Simulation summary

## bare RuO2(110), ordered monolayer of the carboxylic acid C9H18O2 (R-COOH → RCOO* + H*, R = octyl, H* on a surface anion), 5.1 molecules per nm², 2 per cell
r2SCAN+rVV10 on rev-vdW-DF2 geometries results
remark: this kind of calculation missed its lab check; r2SCAN+rVV10's magnetism here may be an artefact; such changes were mostly too negative; not every molecule is bonded to the surface; protons moved, so the layer isn't quite the equation's product; without spin, though the layer may be magnetic
change in work function on coating: -1.20 eV

## bare rutile TiO2(110), ordered monolayer of the thiol C2H6S (R-SH → RS* + H*, R = ethyl, H* on a surface anion), 3.49 molecules per nm², 2 per cell
optB88-vdW on rev-vdW-DF2 geometries results
remark: this kind of calculation missed its lab check; sensitive to the slab's thickness; such changes were mostly too negative; protons moved, so the layer isn't quite the equation's product
change in work function on coating (the step in the vacuum level, with no band bending): -1.29 eV

## bare (1-102) surface of α-Al2O3, ordered monolayer of the carboxylic acid C7H6O2 (R-COOH → RCOO* + H*, R = phenyl, H* on a surface anion), 2.74 × 10¹⁴ molecules/cm², 2 per cell
r2SCAN+rVV10 on rev-vdW-DF2 geometries results
remark: this kind of calculation missed its lab check; such changes were mostly too negative
change in work function on coating (the step in the vacuum level, with no band bending): -1.09 eV

## adsorbate-free Ti(0001) surface, ordered monolayer of the amine C8H19N (R-NH2 → RNH2*, R = octyl), 3.85 × 10¹⁴ molecules/cm², 2 per cell
rev-vdW-DF2 results
remark: this kind of calculation missed its lab check; r2SCAN+rVV10's magnetism here may be an artefact; such changes were mostly too negative; without spin, though the layer may be magnetic
change in work function on coating: -2.42 eV

## bare tetragonal SrTiO3(001), TiO2-ended, ordered monolayer of the phosphonic acid C8H19O3P (R-PO(OH)2 → RPO3H* + H*, R = octyl, H* on a surface anion), 4.95 × 10¹⁴ molecules/cm², 3 per cell
rev-vdW-DF2 results
remark: this kind of calculation missed its lab check; such changes were mostly too negative; a proton has passed between the heads, so the equation gives their average form
change in work function on coating (the step in the vacuum level, with no band bending): -0.75 eV

## adsorbate-free Mo(110) surface, ordered monolayer of the phosphonic acid C11H25O3P (R-PO(OH)2 → RPO3H* + ½ H2, R = undecyl), 3.58 × 10¹⁴ molecules/cm², 1 per cell
BEEF-vdW on rev-vdW-DF2 geometries results
remark: this kind of calculation missed its lab check; such changes were mostly too negative
change in work function on coating: -1.53 eV

## Ge(111) with a full monolayer of atomic H in atop positions, ordered monolayer of the alkene C12H7F17 (Ge-H* + R-CH=CH2 → Ge-CH2CH2R*, R = 1H,1H,2H,2H-perfluorodecyl), 3.61 × 10¹⁴ molecules/cm², 2 per cell
BEEF-vdW on rev-vdW-DF2 geometries results
remark: this kind of calculation missed its lab check; such changes were mostly too negative
change in work function on coating (the step in the vacuum level, with no band bending): 0.98 eV

## OH-saturated 4H-SiC(0001), each outermost Si carrying one OH, ordered monolayer of the silanetriol C6H8O3Si (O-H* + R-Si(OH)3 → O-Si(OH)2R* + H2O, R = phenyl), 4.88 × 10¹⁴ molecules/cm², 2 per cell
rev-vdW-DF2 results
remark: this kind of calculation missed its lab check; on the hexagonally stacked one of this polytype's two terraces; such changes were mostly too negative; the silanes aren't cross-linked; the uncoated slab has two close forms, which differ in work function
change in work function on coating (the step in the vacuum level, with no band bending): -0.13 eV

## bare Rh(111), ordered monolayer of the carboxylic acid C9H18O2 (R-COOH → RCOO* + ½ H2, R = octyl), 4.6 molecules per nm², 2 per cell
optB88-vdW on rev-vdW-DF2 geometries results
remark: this kind of calculation missed its lab check; such changes were mostly too negative; noisy by about 0.05 eV
change in work function on coating: -1.60 eV

## hydroxylated monoclinic ZrO2(-111) with 4.5 bridging OH per nm², ordered monolayer of the silanetriol C12H28O3Si (O-H* + R-Si(OH)3 → O-Si(OH)2R* + H2O, R = dodecyl), 4.51 × 10¹⁴ molecules/cm², 2 per cell
r2SCAN+rVV10 on rev-vdW-DF2 geometries results
remark: this kind of calculation missed its lab check; such changes were mostly too negative; the silanes aren't cross-linked; includes a rearrangement of the surface
change in work function on coating (the step in the vacuum level, with no band bending): 0.86 eV

## clean rutile GeO2 (110) surface, ordered monolayer of the sulfonic acid C12H26O3S (R-SO3H → RSO3* + H*, R = dodecyl, H* on a surface anion), 3.74 × 10¹⁴ molecules/cm², 2 per cell
rev-vdW-DF2 results
remark: this kind of calculation missed its lab check; sensitive to the slab's thickness; such changes were mostly too negative
change in work function on coating (the step in the vacuum level, with no band bending): -1.98 eV

## clean RuAl(110), ordered monolayer of the carboxylic acid C12H24O3 (R-COOH → RCOO* + ½ H2, R = 11-hydroxyundecyl), 3.19 × 10¹⁴ molecules/cm², 2 per cell
r2SCAN+rVV10 on rev-vdW-DF2 geometries results
remark: this kind of calculation missed its lab check; r2SCAN+rVV10's magnetism here may be an artefact; such changes were mostly too negative
change in work function on coating: -1.12 eV

## clean rutile SnO2 (110) surface, ordered monolayer of the amine C18H39N (R-NH2 → RNH2*, R = octadecyl), 3.11 × 10¹⁴ molecules/cm², 2 per cell
BEEF-vdW on rev-vdW-DF2 geometries results
remark: this kind of calculation missed its lab check; sensitive to the slab's thickness; such changes were mostly too negative
change in work function on coating (the step in the vacuum level, with no band bending): -2.41 eV

## clean AlN(10-10), ordered monolayer of the phosphonic acid C6H7O3P (R-PO(OH)2 → RPO3H* + H*, R = phenyl, H* on a surface anion), 2.59 × 10¹⁴ molecules/cm², 2 per cell
optB88-vdW on rev-vdW-DF2 geometries results
remark: this kind of calculation missed its lab check; such changes were mostly too negative; protons moved, so the layer isn't quite the equation's product
change in work function on coating (the step in the vacuum level, with no band bending): 0.58 eV

## adsorbate-free Ta(110) surface, ordered monolayer of the alkyne C20H38 (R-C≡CH → RCC* + ½ H2, R = octadecyl), 4.35 × 10¹⁴ molecules/cm², 1 per cell
BEEF-vdW on rev-vdW-DF2 geometries results
remark: this kind of calculation missed its lab check; such changes were mostly too negative
change in work function on coating: -0.91 eV

## adsorbate-free Pt(111) surface, ordered monolayer of the carboxylic acid C12H24O3 (R-COOH → RCOO* + ½ H2, R = 11-hydroxyundecyl), 5 × 10¹⁴ molecules/cm², 1 per cell
rev-vdW-DF2 results
remark: this kind of calculation missed its lab check; such changes were mostly too negative
change in work function on coating: -2.93 eV

## adsorbate-free Re(0001) surface, ordered monolayer of the carboxylic acid C11H5F17O2 (R-COOH → RCOO* + ½ H2, R = 1H,1H,2H,2H-perfluorodecyl), 3.05 × 10¹⁴ molecules/cm², 1 per cell
rev-vdW-DF2 results
remark: this kind of calculation missed its lab check; such changes were mostly too negative
change in work function on coating: 0.18 eV

## clean GaN(10-10), ordered monolayer of the carboxylic acid C7H6O2 (R-COOH → RCOO* + H*, R = phenyl, H* on a surface anion), 4.06 × 10¹⁴ molecules/cm², 2 per cell
rev-vdW-DF2 results
remark: this kind of calculation missed its lab check; such changes were mostly too negative
change in work function on coating (the step in the vacuum level, with no band bending): -1.29 eV

## adsorbate-free Pd(111) surface, ordered monolayer of the carboxylic acid C19H38O2 (R-COOH → RCOO* + ½ H2, R = octadecyl), 5.09 × 10¹⁴ molecules/cm², 1 per cell
optB88-vdW on rev-vdW-DF2 geometries results
remark: this kind of calculation missed its lab check; r2SCAN+rVV10's magnetism here may be an artefact; such changes were mostly too negative; noisy by about 0.05 eV
change in work function on coating: -1.38 eV

## adsorbate-free Au(111) surface, ordered monolayer of the carboxylic acid C12H22O2 (R-COOH → RCOO* + ½ H2, R = undec-10-enyl), 4.58 × 10¹⁴ molecules/cm², 1 per cell
r2SCAN+rVV10 on rev-vdW-DF2 geometries results
remark: this kind of calculation missed its lab check; such changes were mostly too negative; without the herringbone reconstruction
change in work function on coating: -0.46 eV

## hydroxylated monoclinic HfO2(001) with 7.6 bridging OH per nm², ordered monolayer of the silanetriol C18H40O3Si (O-H* + R-Si(OH)3 → O-Si(OH)2R* + H2O, R = octadecyl), 3.79 × 10¹⁴ molecules/cm², 1 per cell
BEEF-vdW on rev-vdW-DF2 geometries results
remark: this kind of calculation missed its lab check; such changes were mostly too negative; the silanes aren't cross-linked
change in work function on coating (the step in the vacuum level, with no band bending): -0.56 eV

## adsorbate-free Ir(111) surface, ordered monolayer of the phosphonic acid C2H7O3P (R-PO(OH)2 → RPO3H* + ½ H2, R = ethyl), 5.24 × 10¹⁴ molecules/cm², 1 per cell
rev-vdW-DF2 results
remark: this kind of calculation missed its lab check; such changes were mostly too negative
change in work function on coating: -2.82 eV

## clean TiN(100), ordered monolayer of the alcohol C12H26O (R-OH → RO* + ½ H2, R = dodecyl), 4.48 × 10¹⁴ molecules/cm², 2 per cell
r2SCAN+rVV10 on rev-vdW-DF2 geometries results
remark: this kind of calculation missed its lab check; such changes were mostly too negative
change in work function on coating: 0.30 eV

## bare MgO(100), ordered monolayer of the phosphonic acid C12H27O3P (R-PO(OH)2 → RPO3H* + H*, R = dodecyl, H* on a surface anion), 4.55 molecules per nm², 2 per cell
rev-vdW-DF2 results
remark: this kind of calculation missed its lab check; such changes were mostly too negative; protons moved, so the layer isn't quite the equation's product; the molecules pull a cation off the surface, and may etch it
change in work function on coating (the step in the vacuum level, with no band bending): 0.06 eV